compound  space group  functional  remark  mean atomic volume [Å³ per atom]
In2NP  P3m1  PBE+D3  doubtful  20.9